compound, method, remark, dens. [g/cc]
glassy Zn0.4In0.34Sn0.26O1.43, r²SCAN+rVV10, a learned potential made the glass, 6.44